Ga7P4Sb3 (space group R3m)
functional: r2SCAN
formation energy per atom: -0.31 eV atom⁻¹

TiTaNi2Al4 (space group Pmm2)
functional: optPBE-vdW
formation energy per atom: -0.31 eV atom⁻¹

Ta3NbPt (space group Cm)
functional: PET-OMat-S (machine-learned potential)
formation energy per atom: -0.27 eV atom⁻¹

Zn7Se6Te (space group Imm2)
functional: PBEsol+D3(BJ)
remark: doubtful: it includes the strain energy of another functional's geometry
formation energy per atom: -0.42 eV atom⁻¹

Zr3RhGa5 (space group P-62m)
functional: OFR2
remark: doubtful: it includes the strain energy of another functional's geometry
formation energy per atom: -0.71 eV atom⁻¹

LaCu3B (space group Pm-3m)
functional: r2SCAN
formation energy per atom: 0.01 eV atom⁻¹

HfGe (space group Pnma)
functional: SCAN+rVV10
formation energy per atom: -0.75 eV atom⁻¹

ordered Cd0.75Zn0.25Te (space group Pmm2)
functional: r2SCAN
formation energy per atom: -0.56 eV atom⁻¹

Li5VO5 (space group C2/m)
functional: rev-vdW-DF2
remark: doubtful: it includes the strain energy of another functional's geometry
formation energy per atom: -2.30 eV atom⁻¹

Ca4GeSe5 (space group I4)
functional: optB88-vdW
formation energy per atom: -1.79 eV atom⁻¹

Ca2CuGa (space group Fm-3m)
functional: SCAN
formation energy per atom: -0.25 eV atom⁻¹

MoPt3 (space group P63/mmc)
functional: PET-OMat-S (machine-learned potential)
formation energy per atom: -0.24 eV atom⁻¹

CaCu2O4 (space group Pmna)
functional: r2SCAN+D4
remark: doubtful: it includes the strain energy of another functional's geometry
formation energy per atom: -1.48 eV atom⁻¹

Hf2AlSi2 (space group Immm)
functional: r2SCAN
formation energy per atom: -0.67 eV atom⁻¹

ordered Mg0.75Zn0.25Te (space group R-3m)
functional: PBEsol
formation energy per atom: -0.64 eV atom⁻¹

Y2SnSe (space group R-3m)
functional: r2SCAN
formation energy per atom: -1.47 eV atom⁻¹